DFT results

crystal; case; method; remark; result
splitting of MoO2(CH3)Cl* into co-products MoO2Cl* and CH3* on the (110) face of molybdenum; -; optB88-vdW//rev-vdW-DF2; this method puts whole depositions too far uphill; reaction energy at infinite separation of the adsorbed species -0.41 eV
the reaction NbH(Cp)* → Nb(Cp)* + H* on Si-terminated NbSi2(10-12); -; optB88-vdW//rev-vdW-DF2; this method puts whole depositions too far uphill; reaction energy at infinite separation of the adsorbed species -0.03 eV
clean Cu(111); etch step CCl4(g) → CCl3 (on 3 Cu) + Cl (on 3 Cu), where the CCl3 is held only through its Cl, with no bond from its C to the surface (CCl4 breaking its C-Cl bond), 0.88 nm² slab cell; r²SCAN+rVV10; "not checked against measurements; a far lower form of the product probably exists"; reaction energy from the separated reactants to the product -1.88 eV
α-cristobalite SiO2(101) with 4.9 single silanols per nm²; "reaction O-[C3H9Si]* + Ru(EtCp)2 → O-Ru(EtCp)* + [C3H9Si]EtCp (Ru(EtCp)2 = bis(ethylcyclopentadienyl)ruthenium) at a full inhibitor layer of (dimethylamino)trimethylsilane (bound by SiMe3(NMe2) + H* → SiC3H9* + C2H7N; 2.5 per nm²), less one molecule per cell,, 1.63 nm² cell"; HSE06-D3(BJ)//r²SCAN+rVV10; "not checked against measurements; the separated products may be too high"; ΔE_rxn (separated reactants → separated products) 3.47 eV
reaction Hacac* → acac* + H* on Al/Rh-terminated RhAl(110); Hacac: acetylacetone (enol), acac: acetylacetonate; RPBE//rev-vdW-DF2; not checked against measurements; reaction energy at infinite separation of the adsorbed species -0.61 eV
SiH3N(CH3)2(ads) → SiH2N(CH3)2(ads) + H(ads) on the W(110) surface; -; r²SCAN+rVV10//rev-vdW-DF2; not checked against measurements; reaction energy at infinite separation of the adsorbed species -0.30 eV
amorphous Al2O3 with 7.2 OH per nm²; "reaction MoCl5 → MoCl4* + Cl* at a full inhibitor layer of butylphosphonic acid (bound by BuPO3H2 + OH* → PC4H10O3* + H2O; 5.4 per nm²), less one molecule per cell,, 1.11 nm² cell"; rev-vdW-DF2//r²SCAN+rVV10; "not checked against measurements; a surface atom is drawn up, over an unknown barrier; one patch of a glass that a learned potential made; the reference layer relaxed to a lower form; the slab has a lower form"; ΔE_rxn (separated reactants → adsorbed products) -0.78 eV
CH3NCH2_ads → CH3NCH_ads + H_ads on aluminum-terminated RuAl(100); -; rev-vdW-DF2; not checked against measurements; reaction energy at infinite separation of the adsorbed species 0.14 eV
RhF4(ads) → RhF3(ads) + F(ads) on the Rh(111) surface; -; rev-vdW-DF2; this method puts whole depositions too far uphill; reaction energy at infinite separation of the adsorbed species 0.14 eV
reaction SiCl* → Cl* + Si* on Ru/Si-terminated CsCl-type RuSi(110); -; r²SCAN+rVV10//rev-vdW-DF2; not checked against measurements; reaction energy at infinite separation of the adsorbed species 0.86 eV
bond-breaking step that turns adsorbed Al(CH3)F2 into adsorbed Al(CH3)F plus fluorine adatom on Al/Co-terminated CoAl(110); -; optB88-vdW//rev-vdW-DF2; this method puts whole depositions too far uphill; reaction energy at infinite separation of the adsorbed species 0.59 eV
bare TiN(100); "reaction Mo(PhEt)2 → Mo(PhEt)* + PhEt* (Mo(PhEt)2 = bis(ethylbenzene)molybdenum) at a full inhibitor layer of trimethoxy(propyl)silane (bound by Si(nPr)(OMe)3 → SiC5H13O2* + CH3O*; 1.7 per nm²), less one molecule per cell,, 1.78 nm² cell"; rev-vdW-DF2//r²SCAN+rVV10; "not checked against measurements; its electronic state is in doubt"; ΔE_rxn (separated reactants → adsorbed products) -0.83 eV
clean Co(0001); reaction HfCp(NMe2)3 → Hf(NMe2)3* + C5H5* (HfCp(NMe2)3 = (cyclopentadienyl)tris(dimethylamido)hafnium), in-plane cell area 0.84 nm²; rev-vdW-DF2//r²SCAN+rVV10; not checked against measurements; reaction energy before product desorption, relative to the separated reactants, with the surface annealed -2.47 eV
the reaction dmap* → CH3N(CH3)CH2C(CH3)O* + H* on Ni(111); dmap: 1-dimethylamino-2-propoxide; optB88-vdW//rev-vdW-DF2; not checked against measurements; reaction energy at infinite separation of the adsorbed species 0.25 eV
Cl-terminated Si(100)-(2×1), one Cl per dimer atom; etch step (*Si)2(*SiCl)Si• + Br2(g) → (*Si)2(*SiCl)SiBr + Br(g) (the dangling bond taking Br from Br2), 1.18 nm² slab cell; HSE06-D3(BJ)//r²SCAN+rVV10 with a ωB97M-V cluster correction; "not checked against measurements; without the halogen atom's spin-orbit coupling"; "ΔE_rxn (separated reactants → separated products) -1.64 eV; reaction energy from the separated reactants to the adsorbed products, before desorption -1.81 eV"
bond-breaking step that turns adsorbed SiCl2F2 into adsorbed SiCl2F plus fluorine adatom on Ni/Si-terminated NiSi(111); -; optB88-vdW//rev-vdW-DF2; not checked against measurements; reaction energy at infinite separation of the adsorbed species -1.18 eV
bare Ru(0001); "reaction HfCpCl3 → C5H4Cl3Hf* + H* (by C-H scission; HfCpCl3 = trichloro(cyclopentadienyl)hafnium) at a full inhibitor layer of butanethiol (bound by BuSH → C4H9S* + ½ H2; 5.7 per nm²), less one molecule per cell,, 1.57 nm² cell"; r²SCAN+rVV10; not checked against measurements; ΔE_rxn (separated reactants → adsorbed products) 0.24 eV
bond-breaking step that turns adsorbed AlH2Cl into adsorbed AlHCl plus hydrogen adatom on Al/Ir-terminated IrAl(110); -; r²SCAN+rVV10//rev-vdW-DF2; "this method puts whole depositions too far uphill; a bond is so stretched that an adsorbate may be little more than its pieces"; reaction energy at infinite separation of the adsorbed species -0.22 eV
the reaction SiHCl2* → SiCl2* + H* on Si-terminated PtSi(011) (axes b < a < c); -; optB88-vdW//rev-vdW-DF2; not checked against measurements; reaction energy at infinite separation of the adsorbed species -0.27 eV
reaction Ti(CH3NCH2)* → Ti* + CH3NCH2* on Al-terminated γ-TiAl(110); -; rev-vdW-DF2; this method puts whole depositions too far uphill; reaction energy at infinite separation of the adsorbed species 1.03 eV
the reaction Al(CH3CH(CH2)CH3)(Cp)* → Al(CH3CH(CH2)CH3)* + (Cp)* on Al-terminated Al3Ta(110); -; rev-vdW-DF2; this method puts whole depositions too far uphill; reaction energy at infinite separation of the adsorbed species 0.08 eV
the reaction Al(N(CH3)3)* → Al* + N(CH3)3* on Al-terminated θ-CuAl2(001); -; RPBE//rev-vdW-DF2; this method puts whole depositions too far uphill; reaction energy at infinite separation of the adsorbed species 0.09 eV
SiH2I2* → SiHI2* + H* on Si-terminated CoSi2(111) with 16.1 Si/nm² preadsorbed; slab cell with a surface area of 1.12 nm²; optB88-vdW//rev-vdW-DF2; not checked against measurements; reaction energy at infinite separation of the adsorbed species -0.86 eV
CH3CHCH2* ⟶ CH3CHCH* + H* at the Ni-terminated (100) facet of δ-phase Ni2Si (lattice constants b < a < c); -; RPBE//rev-vdW-DF2; not checked against measurements; reaction energy at infinite separation of the adsorbed species 0.51 eV
SiF2N(CH3)2* → N(CH3)2* + SiF2* on Si-terminated tetragonal WSi2(112); -; r²SCAN+rVV10//rev-vdW-DF2; not checked against measurements; reaction energy at infinite separation of the adsorbed species 0.53 eV
surface reaction CH(a) → C(a) + H(a) on the Ir(111) facet; -; r²SCAN+rVV10//rev-vdW-DF2; not checked against measurements; reaction energy at infinite separation of the adsorbed species 0.37 eV
Si0.5Ge0.5(100)-(2×1) slab with every dimer atom bonded to a single Cl; "etch step (*Si)2GeCl2 → the surface without it + GeCl2(g) (GeCl2 leaving; once the site has reacted with 1 Cl2), Ge site with initial d(Ge–Cl) = 2.14, 2.24 Å and d(Ge–Si) = 2.37, 2.46 Å, 1.22 nm² supercell"; HSE06-D3(BJ)//r²SCAN+rVV10 with a ωB97M-V cluster correction; "r2SCAN+rVV10 missed its lab check on desorption; includes the strain of a crowded layer; one random arrangement of the alloy"; "ΔE_rxn including desorption of the products 1.23 eV; energy of the desorbed gaseous product relative to its adsorbed state 0.38 eV"
loss of one H atom from adsorbed CHNH2 to the surface, forming CNH2* and H*, on Si-terminated MoSi2(112) in the tetragonal phase; -; rev-vdW-DF2; "not checked against measurements; the surface itself rearranges"; reaction energy at infinite separation of the adsorbed species -0.16 eV
H-precovered 4H-SiC(0001) surface with bilayer steps, bare only where the reaction needs open sites; reaction H(g) + NH2* → NH* + H2(g) (abstraction by a radical) at a surface C atom at a step's edge, co-adsorbed H on an adjacent C, slab supercell with 2.62 nm² surface area per side; ωB97M-V//r²SCAN+rVV10; not checked against measurements; ΔE_rxn from the separated reactants to the separated products -0.50 eV
dissociation of adsorbed SiClI2 into SiI2* and Cl* on Si-terminated C54 TiSi2(111); -; optB88-vdW//rev-vdW-DF2; not checked against measurements; reaction energy at infinite separation of the adsorbed species 0.09 eV
H2* + Br* → HBr* + H* on the silicon-terminated (110) surface of Mo3Si; -; rev-vdW-DF2; not checked against measurements; reaction energy at infinite separation of the adsorbed species 1.18 eV
surface reaction Mo(NH3)F4(ads) → Mo(NH2)F4(ads) + H(ads) on the Mo/N-terminated (001) plane of β-Mo2N; -; r²SCAN+rVV10//rev-vdW-DF2; "this method puts whole depositions too far uphill; may include the slab's own magnetism"; reaction energy at infinite separation of the adsorbed species -0.40 eV